Simulation summary

formula; system; theory; remark; log10 of the bimolecular rate constant in cm³/(molecule·s) at 100 °C (high-pressure limit); log10 of the bimolecular rate constant in cm³/(molecule·s) at 200 °C (high-pressure limit); log10 of the bimolecular rate constant in cm³/(molecule·s) at 300 °C (high-pressure limit); log10 of the bimolecular rate constant in cm³/(molecule·s) at 400 °C (high-pressure limit)
abstraction GaF3(g) + SiCl3(g) → GaF2(g) + SiCl3F(g); -; transition-state theory with Eckart tunneling on PW6B95-D3(BJ)//ωB97X-D3(BJ); overstated, as the saddle lies below the reactants; -10.8; -11.6; -12.1; -12.5
gas-phase reaction Ru(C2H5)Cp(CO)2 + Si(CH3)(OSiH3)3 → Ru(CH3)Cp(CO)2 + Si(OSiH3)3(CH2CH3); "second reactant: a molecular model of a methyl; surface modeled: a low-k organosilicate"; transition-state theory with Eckart tunneling on ωB97M-V//ωB97X-D3(BJ); "not checked against measurements; part of the path wasn't followed, so the barrier may be higher; another path may be far faster"; -57.4; -48.9; -43.4; -39.5
gas-phase silylation reaction WBr5 + SiH2Cl2 → W(SiHCl2)Br4 + HBr; -; transition-state theory with Eckart tunneling on PBE0-D3(BJ)//ωB97X-D3(BJ); "not checked against measurements; strong spin-orbit coupling is left out"; -28.1; -25.3; -23.5; -22.2
WOF4 + HBr → WOBrF3 + HF (gas-phase protonolysis); -; transition-state theory with Eckart tunneling on r2SCAN-D4//ωB97X-D3(BJ); the same calculation in ωB97M-V missed its lab check on rates; -18.8; -17.6; -16.8; -16.2
SiH2F2 + H2 → SiH3F + HF (gas-phase protonolysis); -; transition-state theory with Eckart tunneling on PW6B95-D3(BJ)//ωB97X-D3(BJ); the same calculation in ωB97M-V missed its lab check on rates; -45.5; -38.4; -33.8; -30.5
the gas-phase ligand exchange WH3(O)Cl + SiH4 → WH4(O) + SiH3Cl; -; transition-state theory with Eckart tunneling on ωB97M-V//ωB97X-D3(BJ); not checked against measurements; -24.1; -21.8; -20.3; -19.3
SiCl(OH)3 + H2O → Si(OH)4 + HCl (gas-phase protonolysis); -; transition-state theory with Eckart tunneling on PW6B95-D3(BJ)//ωB97X-D3(BJ); "the same calculation in ωB97M-V missed its lab check on rates; part of the path wasn't followed, so the barrier may be higher"; -21.6; -20.0; -19.0; -18.2
Ti(OH)3Cl + H2O → Ti(OH)4 + HCl (gas-phase protonolysis); -; transition-state theory with Eckart tunneling on PBE0-D3(BJ)//ωB97X-D3(BJ); the same calculation in ωB97M-V missed its lab check on rates; -16.4; -15.8; -15.4; -15.1